We ran HSE on arsenic diffusing via Si⁰–Si³⁺–O at the SiO2/Si(001) interface strained by -1.2% (model A, entry 2: d(Si–Si) = 2.33 Å, ∠Si–O–Si = 124°) and found that its formation energy with respect to the atom in crystalline silicon is 1.92 eV and its net energy change on hopping is 2.02 eV.

We ran r²SCAN on B_Si at the a-Ti0.50Si0.50/Si contact (plane 3, site 1, 4 Si neighbours, sample 21) and found that its volume change on adding the dopant is -12.8 Å^3, its energy left over after taking out the dopant atom is 0.0016 eV and its unsigned residual change in volume following dopant removal is 0.25 Å^3.

When the Ru grain boundary on (10-11) with its tightly packed Ru atom replaced by O is calculated with r²SCAN (CP2K, on a learned potential's structure), the area-specific resistance is 0.5365 fΩ m².

We ran a tunnelling model on r²SCAN (VASP, relaxed) on substitutional Se on Si site 4 (1 Ni, 2 Ge and 2 Si neighbors) in plane 2 of the amorphous Ni0.50(Si,Ge)0.50/Si0.5Ge0.5 interface (sample 4) and found that its decimal logarithm of the specific contact resistivity in ohm cm² is -9.27.

When silicon contacted by amorphous Ti0.50Si0.50 (wide sample 4) with the Si atom at site 5 of plane 1 (first neighbours: 3 Ti, 2 Si) replaced by Se is calculated with PET-MAD (a learned potential, unrelaxed), the segregation energy relative to the bulk is -1.49 eV.

We ran HSE06 (VASP, on a learned potential's structure) on the P hop along Si(0)–Si(III)–CH2 (CH2 substituting for O) at the SiO2/Si(110) interface (structure A, entry 19, Si–Si = 2.37 Å, Si–O–Si = 139°) strained by +4.4% and found that its net energy change on hopping is 1.22 eV and its hopping barrier is 2.14 eV.

When the Σ5(210) Cu GB interstitially co-doped with C at position 1 and O at position 2 is calculated with PET-MAD (a learned potential), the E_seg per defect is -0.885 eV, the grain boundary excess energy is -1.01 J m-2 and the excess volume is 1.78 Å.

When O adsorbed on monolayer Pt on Os/Tc(0001) under +4% strain is calculated with BEEF-vdW (Quantum ESPRESSO, free layers: 2, layers: 4), the adsorption energy of atomic oxygen at 1/4 monolayer coverage is -0.947 eV, the adsorption energy of oxygen on increasing the coverage from 1/4 to 1/2 ML is -0.462 eV, the differential O adsorption energy from 1/2 to 1 ML is 0.396 eV and the surface-normal vibrational wavenumber of O at 1/4 ML is 405 cm⁻¹.

We ran a tunnelling model on HSE06+SOC on substitutional As on Si site 1 (1 Ti and 4 Si neighbors) in layer 2 of the a-Ti0.50Si0.50/Si interface (sample 11) and found that its decimal logarithm of the specific contact resistivity in ohm cm² is -9.20.

When Si hopping along O-Si⁴⁺-O at a Si(111)/SiO2 interface, model A (around 24: Si-O-Si 141° and 145°) is calculated with PET-MAD (a learned potential), the formation energy with respect to the atom in crystalline silicon is 4.03 eV and the net energy change on hopping is 0.275 eV.

When chemisorbed oxygen on Ti(0001) dosed at 450 K with 10 L of O2 is calculated with BEEF-vdW (VASP), the incremental adsorption energy per atom for the last O atoms is -4.98 eV and the average O adsorption energy is -5.53 eV.

When the Cu Σ13(134) GB with interstitial O at site 1 is calculated with r²SCAN, the E_seg per defect is -0.956 eV, the excess volume is 0.486 Å and the area-specific resistance is 0.5466 fΩ m².